DFT results

We ran WC on SnAg$_{3}$ (Pm$\bar{3}$m, no. 221) and found that its N(E) within ~0.4 eV of E$_{F}$ is 0.334 states/eV per atom.
We ran DFT-r2SCAN on GaMn$_{2}$Ti (Fm$\bar{3}$m, no. 225) (+2.4% biaxial strain in the (001) plane, other dimensions held) (remark: doubtful) and found that its N(E) within ~0.2 eV of E$_{F}$ is 0.702 states/eV per atom, its Fermi velocity averaged over the Fermi surface is 4.177 10⁵ m/s, its spin polarization near E$_{F}$ is -32.42 %, its largest single-site spin moment (m$_{max}$) is 3.429 μ_B, its strain energy is 9.704 meV/atom and its mean in-plane normal stress in the tension-positive convention is 4.269 GPa.
We ran DFT-PBEsol on SnIn (Fddd, no. 70) (remark: doubtful: the k-mesh, or the interpolation on it, may be too coarse) and found that its unit-cell parameter a is 6.909 Å, its b-axis length is 6.911 Å and its unit cell dimension c is 8.746 Å.
When CsHS (P21/m) (-0.5% biaxial strain in the (010) plane) is calculated with DFT-PBEsol (remark: without LO-TO splitting), the ω$_{max}$(Γ) is 2571 cm^-1.
We ran DFT-HSE06 on FeV$_{3}$ (Pm$\bar{3}$n, no. 223) (-1.5% biaxial strain in the (001) plane) (remark: without LO-TO splitting) and found that its ω$_{max}$(Γ) is 384 cm^-1.
We ran PBEsol+DMFT on TaNb2Se6H3 (Cm) and found that its calculated energy gap is 1.52 eV.
When Ag$_{3}$LiY$_{2}$Ba$_{2}$ (I4mm, no. 107) (-1.5% uniaxial strain along [001]) is calculated with DFT-r2SCAN, the cell volume per atom is 28.8 Å3/atom.
We ran DFT-PBEsol on AlPt$_{2}$ (Fm$\bar{3}$m, no. 225) and found that its N(E) within ~0.2 eV of E$_{F}$ is 0.323 states/eV per atom, its Fermi velocity averaged over the Fermi surface is 9.660 10⁵ m/s, its G$_{VRH}$ is 58.88 GPa, its E$_{VRH}$ is 160.2 GPa, its elastic constant C$_{11}$ is 293.0 GPa and its elastic constant C$_{12}$ is 140.7 GPa.
We ran SevenNet-l3i5 (machine-learned potential) on W2NbIr (P42/mmc) and found that its cell volume per atom is 16.3 Å3/atom.
We ran PBEsol+SOC on Ir$_{7}$Fe (Fm$\bar{3}$m, no. 225) (remark: not the ground state) and found that its N(E) within ~0.2 eV of E$_{F}$ is 1.045 states/eV per atom, its largest single-site spin moment (m$_{max}$) is 2.746 μ_B and its largest orbital moment magnitude on any atom is 0.111 μ_B.
We ran SG4 on Sn$_{3}$RhIr$_{2}$Mg$_{3}$ (P$\bar{6}$2m, no. 189) and found that its N(E) within ~0.2 eV of E$_{F}$ is 0.465 states/eV per atom.
When ordered Cd$_{0.25}$Zn$_{0.75}$S$_{0.25}$Se$_{0.75}$ (P3m1, no. 156) is calculated with MACE-MPA-0 (machine-learned potential), the formation energy is -0.69 eV per atom.
When IrPtTiMg (F$\bar{4}$3m, no. 216) is calculated with WC, the formation energy is -0.74 eV per atom.
When Pt$_{2}$Si (I4/mmm, no. 139) (+3.6% shear strain between [110] and [001]) is calculated with DFT-r2SCAN, the N(E) within ~0.2 eV of E$_{F}$ is 0.235 states/eV per atom, the Fermi velocity averaged over the Fermi surface is 11.06 10⁵ m/s, the strain energy is 3.778 meV/atom and the shear stress component is 2.160 GPa.
We ran WC on InAg$_{8}$ (I4/mmm, no. 139) and found that its N(E) within ~0.2 eV of E$_{F}$ is 0.280 states/eV per atom.
When SnPb$_{4}$Se$_{5}$ (C2/m, no. 12) is calculated with DFT-PBEsol, the K$_{0}$ is 54 GPa.